With HSE06+D3, we obtain for I-Cu2WS4 [I-42m] a net magnetic moment μ of 0.00 μ_B/atom. Calculations on cubic perovskite CsCdF3 (gap: HSE06, wavelength: 589, thickness: 500) with r²SCAN yield a computed Kane energy at the minimum direct band gap of 5.18 eV. With rev-vdW-DF2, we obtain for TlIBrF [P21/m, monoclinic] an atomic volume of 31.0 A^3/atom. Calculations on ThSb2 [P4/nmm, tetragonal] with r2SCAN+rVV10 yield a net magnetic moment μ of 0.00 μ_B/atom. With GGA-PBEsol, we obtain for CdTaS2 [P63/mmc] an atomic volume of 19.8 A^3/atom. Calculations on YH [P-3m1] with GGA-PBEsol yield a bulk resistivity at room temperature of 26.2 μΩ-cm. Calculations on Ga3IrTeS2 [Cm, monoclinic] with r2SCAN+rVV10 (remark: without LO-TO splitting) yield a highest Γ-point phonon frequency of 344 cm^-1. With r²SCAN, we obtain for cubic HgF2 an ε∞ (r2SCAN) of 3.39. With r2SCAN+rVV10, we obtain for Rb2Ag2SeS [Amm2] an atomic volume of 29.8 A^3/atom. Calculations on Al3B4N [Cm, monoclinic] with r²SCAN yield a thermal pressure coefficient at 300 K (r2SCAN) of 2.98 MPa/K. With HSE, we obtain for ordered CuI0.5Br0.5 [I-42d, tetragonal] a computed energy band gap of 2.46 eV. Calculations on MgPd(SO4)2 [P21/c, monoclinic] with r²SCAN yield a ρ of 3.85 g/cc, a decomposition energy (negative if stable) of 41 meV atom⁻¹ and an E_coh of 4.43 eV/atom. Calculations on Nb2O [P-31m] with r²SCAN yield a computed energy band gap of 0.00 eV. Calculations on BaPtSe6 [R-3, rhombohedral] with HSE yield a computed Eg^dir of 1.42 eV. Calculations on NaHoTi2O6 [Pmn21, orthorhombic] with r²SCAN yield an atomic volume of 10.9 A^3/atom. Calculations on Pb3IF5 [P-6m2] with r²SCAN yield a ρ of 7.40 g/cc, a decomposition energy (negative if stable) of 94 meV atom⁻¹ and an E_coh of 3.74 eV/atom.